Within TASK on r2SCAN geometries, 3C-SiC (space group F-43m) with 0.926% of the C atoms replaced by Ge (4.5×10²⁰ cm⁻³) (periodic neutral impurities, r2SCAN lattice of the undoped host, spin-orbit coupling neglected) (remark: not checked against measurements) is found to have an electron–dopant scattering potential (rms matrix element × cell volume) for states 1.44 Å⁻¹ apart and 0.00 eV from the band edge of 68 eV Å³.
Within LAK on r2SCAN geometries, crystalline InGaZnO4 (R3m) at a substitutional Y doping level of 3.1×10²¹/cm³ (Zn-site fraction 25%) (crystalline, separate Ga and Zn layers, periodic dopants (q = 0), undoped r2SCAN cell, w/o SOC) (remark: not checked against measurements) is found to have an electron–dopant scattering potential (rms matrix element × cell volume) for states 1.12 Å⁻¹ apart and 2.69 eV from the band edge of 30 eV Å³.
SnO2 (P42/mnm) with a substitutional cerium concentration of 1.7×10²¹ cm⁻³ (6.25% of the tin positions) (periodic neutral impurities, r2SCAN lattice of the undoped host, spin-orbit coupling neglected) was studied in TASK on r2SCAN geometries (remark: not checked against measurements), where its electron–dopant scattering potential (rms matrix element × cell volume) for states 0.82 Å⁻¹ apart and 1.90 eV from the band edge equals 32 eV Å³.
Within DFT (r2SCAN), heavily Y-doped In2O3 (Ia-3) with 3.12% substitution on the In sublattice (9.5×10²⁰ cm⁻³) (uncharged dopants in a regular array, each next to 6 oxygen atoms, r2SCAN lattice as before doping, point symmetry 2 at the dopant, SOC ignored) (remark: not checked against measurements; another form is close in energy, and other methods may prefer it) is found to have an electron–dopant scattering potential (rms matrix element × cell volume) for states 0.62 Å⁻¹ apart and 1.21 eV from the band edge of 49 eV Å³.
Within DFT (r2SCAN), GaN (P63mc) with Ge on 1.39% of the Ga sites (6.1×10²⁰ cm⁻³) (periodic array of neutral dopants, at the undoped r2SCAN lattice, no spin-orbit coupling) (remark: not checked against measurements) is found to have an electron–dopant scattering potential (rms matrix element × cell volume) for states 0.40 Å⁻¹ apart and 0.65 eV from the band edge of 100 eV Å³.
Within HSE06 on r2SCAN geometries, Si3Ge (space group P-4m2) in which Sn replaces 2.08% of the Si atoms (7.5×10²⁰ cm⁻³) (ordered alloy, periodic array of neutral dopants, site beside 2 Si and 2 Ge, at the undoped r2SCAN lattice, site symmetry mm2, no spin-orbit coupling) (remark: not checked against measurements; another form is close in energy, and other methods may prefer it) is found to have an electron–dopant scattering potential (rms matrix element × cell volume) for states 0.57 Å⁻¹ apart and 0.21 eV from the band edge of 17 eV Å³.
the F-43m phase of InP with Se-for-P substitution at 6.25% of the P positions (doping level 1.2×10²¹ cm⁻³) (neutral dopant repeated periodically, cell clamped at the dopant-free r2SCAN+rVV10 lattice, SO coupling ignored) was studied in DFT (r2SCAN) (remark: not checked against measurements), where its electron–dopant scattering potential (rms matrix element × cell volume) for states 1.07 Å⁻¹ apart and 0.81 eV from the band edge equals 42 eV Å³.
Within LAK on r2SCAN geometries, InAs (F-43m) with Te on 3.12% of the As sites (5.6×10²⁰ cm⁻³) (periodic array of neutral dopants, at the undoped r2SCAN+rVV10 lattice, no spin-orbit coupling) (remark: not checked against measurements) is found to have an electron–dopant scattering potential (rms matrix element × cell volume) for states 0.90 Å⁻¹ apart and 1.27 eV from the band edge of 42 eV Å³.
substitutional Si_(1−x)Ge_x (Fd-3m, x = 3.12%, [Ge] = 1.5×10²¹ cm⁻³) (periodic neutral impurities, r2SCAN lattice of the undoped host, spin-orbit coupling neglected) was studied in DFT (r2SCAN) (remark: not checked against measurements), where its electron–dopant scattering potential (rms matrix element × cell volume) for states 1.15 Å⁻¹ apart and 0.13 eV from the band edge equals 12 eV Å³.
Within HSE06 on r2SCAN geometries, arsenic-doped 4H-SiC (P6_3mc) with [As_C] = 7.6×10²⁰ cm⁻³ (1.56% of that sublattice) (neutral dopants periodically arranged on hexagonal sites (4 Si neighbors, symmetry 3m), undoped lattice constants from r2SCAN, SOC omitted) (remark: not checked against measurements; another form is close in energy, and other methods may prefer it) is found to have an electron–dopant scattering potential (rms matrix element × cell volume) for states 1.18 Å⁻¹ apart and 0.00 eV from the band edge of 130 eV Å³.
Within TASK on r2SCAN geometries, β-Ga2O3 (C2/m) with substitutional La_Ga at a concentration of 1.6×10²¹ cm⁻³ (4.17% of Ga sites) (neutral impurity under periodic boundary conditions, site surrounded by 6 O, site-symmetry group m (Cs), cell held at the undoped r2SCAN lattice, without spin-orbit coupling) (remark: not checked against measurements) is found to have an electron–dopant scattering potential (rms matrix element × cell volume) for states 0.67 Å⁻¹ apart and 1.21 eV from the band edge of 47 eV Å³.
hexagonal ZnO (P63mc) with Ca substituting for 6.25% of the Zn atoms (2.6×10²¹ cm⁻³) (periodic neutral impurities, r2SCAN lattice of the undoped host, spin-orbit coupling neglected) was studied in LAK on r2SCAN geometries (remark: not checked against measurements), where its electron–dopant scattering potential (rms matrix element × cell volume) for states 0.60 Å⁻¹ apart and 1.05 eV from the band edge equals 39 eV Å³.
Within HSE06 on r2SCAN geometries, 3C-SiC (space group F-43m) doped with 1.5×10²¹ cm⁻³ As occupying 3.12% of the C sites (periodic neutral impurities, r2SCAN lattice of the undoped host, spin-orbit coupling neglected) (remark: not checked against measurements) is found to have an electron–dopant scattering potential (rms matrix element × cell volume) for states 1.44 Å⁻¹ apart and 0.00 eV from the band edge of 110 eV Å³.
Ge-doped 4H-SiC (P6₃mc, 1.3×10²¹ cm⁻³, 2.78% of Si sites substituted) (neutral dopants periodically arranged on hexagonal sites (4 C neighbors, symmetry 3m), undoped lattice constants from r2SCAN, SOC omitted) was studied in LAK on r2SCAN geometries (remark: not checked against measurements; another form is close in energy, and other methods may prefer it), where its electron–dopant scattering potential (rms matrix element × cell volume) for states 0.79 Å⁻¹ apart and 0.40 eV from the band edge equals 6 eV Å³.
Si3Ge:P (host space group P-4m2, [P] = 3.8×10²⁰ cm⁻³, 3.12% of Ge sites) (chemically ordered alloy, periodic neutral impurities, r2SCAN lattice of the undoped host, spin-orbit coupling neglected) was studied in HSE06 on r2SCAN geometries (remark: not checked against measurements), where its electron–dopant scattering potential (rms matrix element × cell volume) for states 0.57 Å⁻¹ apart and 0.21 eV from the band edge equals 9 eV Å³.
Within TASK on r2SCAN geometries, crystalline InGaZnO4 (R3m) at a substitutional Al doping level of 1.4×10²¹/cm³ (Ga-site fraction 11.1%) (crystalline, separate Ga and Zn layers, periodic dopants (q = 0), undoped r2SCAN cell, w/o SOC) (remark: not checked against measurements) is found to have an electron–dopant scattering potential (rms matrix element × cell volume) for states 0.73 Å⁻¹ apart and 1.51 eV from the band edge of 41 eV Å³.
Within HSE06 on r2SCAN geometries, InGaZnO4 (R3m) with Be on 11.1% of the Zn sites (1.4×10²¹ cm⁻³) (crystal with Ga and Zn in separate layers, periodic array of neutral dopants, at the undoped r2SCAN lattice, no spin-orbit coupling) (remark: not checked against measurements) is found to have an electron–dopant scattering potential (rms matrix element × cell volume) for states 0.73 Å⁻¹ apart and 1.51 eV from the band edge of 19 eV Å³.
Within TASK on r2SCAN geometries, InAs (F-43m) at a substitutional Sn doping level of 2.8×10²⁰ cm⁻³ (In-site dopant fraction x = 1.56%) (neutral dopant repeated periodically, cell clamped at the dopant-free r2SCAN+rVV10 lattice, SO coupling ignored) (remark: not checked against measurements) is found to have an electron–dopant scattering potential (rms matrix element × cell volume) for states 0.45 Å⁻¹ apart and 1.25 eV from the band edge of 200 eV Å³.
SiGe (F-43m) at a substitutional Sn doping level of 3.7×10²⁰ cm⁻³ (Ge-site dopant fraction x = 1.56%) (chemically ordered alloy, periodic neutral impurities, r2SCAN lattice of the undoped host, spin-orbit coupling neglected) was studied in DFT (r2SCAN) (remark: not checked against measurements), where its electron–dopant scattering potential (rms matrix element × cell volume) for states 0.57 Å⁻¹ apart and 0.04 eV from the band edge equals 12 eV Å³.
heavily H-doped In2O3 (Ia-3) with 2.08% substitution on the O sublattice (9.5×10²⁰ cm⁻³) (periodic neutral impurities, r2SCAN lattice of the undoped host, spin-orbit coupling neglected) was studied in DFT (r2SCAN) (remark: not checked against measurements), where its electron–dopant scattering potential (rms matrix element × cell volume) for states 0.62 Å⁻¹ apart and 1.21 eV from the band edge equals 170 eV Å³.
Within HSE06 on r2SCAN geometries, hexagonal ZnO (P63mc) with H substituting for 2.78% of the O atoms (1.2×10²¹ cm⁻³) (neutral dopants in a periodic supercell, lattice constants fixed at the undoped r2SCAN values, 3m site symmetry, without SOC) (remark: not checked against measurements; another form is close in energy, and other methods may prefer it) is found to have an electron–dopant scattering potential (rms matrix element × cell volume) for states 0.60 Å⁻¹ apart and 1.05 eV from the band edge of 170 eV Å³.
Within LAK on r2SCAN geometries, GaAs (F-43m) with Bi on 3.12% of the As sites (6.9×10²⁰ cm⁻³) (periodic array of neutral dopants, at the undoped r2SCAN lattice, no spin-orbit coupling) (remark: not checked against measurements) is found to have an electron–dopant scattering potential (rms matrix element × cell volume) for states 0.96 Å⁻¹ apart and 0.42 eV from the band edge of 41 eV Å³.
hexagonal GaN (P63mc) with O substituting for 2.78% of the N atoms (1.2×10²¹ cm⁻³) (periodic neutral impurities, r2SCAN lattice of the undoped host, spin-orbit coupling neglected) was studied in HSE06 on r2SCAN geometries (remark: not checked against measurements), where its electron–dopant scattering potential (rms matrix element × cell volume) for states 0.61 Å⁻¹ apart and 1.21 eV from the band edge equals 150 eV Å³.
Si3Ge (space group P-4m2) in which C replaces 3.12% of the Ge atoms (3.8×10²⁰ cm⁻³) (chemically ordered alloy, periodic neutral impurities, r2SCAN lattice of the undoped host, spin-orbit coupling neglected) was studied in LAK on r2SCAN geometries (remark: not checked against measurements), where its electron–dopant scattering potential (rms matrix element × cell volume) for states 0.57 Å⁻¹ apart and 0.21 eV from the band edge equals 22 eV Å³.